DFT results

Calculations on TaNi₂Lu₃O₉ (Cc) with r2SCAN+U yield a formation energy per atom of -3.0 eV atom⁻¹. Calculations on BiLuTeS₂ (R3m) with r2SCAN+rVV10 yield a formation energy per atom of -1.3 eV atom⁻¹. With r²SCAN, we obtain for HfFe2Si2 (I4/mmm) a formation energy per atom of -0.5 eV atom⁻¹. Calculations on AuRbTe (Pnma) with r2SCAN+rVV10 yield a formation energy per atom of -0.7 eV atom⁻¹. With r2SCAN+rVV10, we obtain for RhAgF₆ (P4₂/mcm) a formation energy per atom of -1.6 eV atom⁻¹. With r²SCAN, we obtain for RePS (Pmn21) a formation energy per atom of -0.5 eV atom⁻¹. Calculations on CaNaSb (P6̄2m) with r²SCAN yield a formation energy per atom of -1.0 eV atom⁻¹. Calculations on AlVFe₂ (P4/mmm) with PBEsol yield a formation energy per atom of -0.4 eV atom⁻¹.